crystal & space group & method & result \\
\hline
barium platinum oxide Ba$_{3}$PtO$_{6}$ & C2/m & r2SCAN & total magnetic moment per atom 0.20 Bohr magnetons per atom \\
AmBi$_{2}$O$_{4}$I & P4/mmm & r2SCAN shifted to the HSE06 gap & n$_{⊥c}$ (λ = 589 nm) 2.46; c-axis refractive index at 589 nm 2.35 \\
MgAg$_{3}$Ga$_{3}$ intermetallic & R-3 & r2SCAN & electric field gradient V$_{zz}$ at Ga -8.20 ×10²¹ V/m²; Ga-site field-gradient asymmetry parameter 0.47; magnitude of C$_{Q}$(Ga) 33.9 MHz; highest zero-field quadrupole resonance frequency of the Ga nuclei 17.6 MHz \\
barium tantalum ruthenium arsenide BaTaRuAs$_{2}$ & I-4m2 & r2SCAN & spectral position of the reflectivity minimum 650 nm; reflectance R(λ$_{dip}$) 35 % \\